Simulation summary

Cu2S4SiSr (I-42m)
functional: SevenNet-0 (machine-learned potential)
bulk modulus: 55 GPa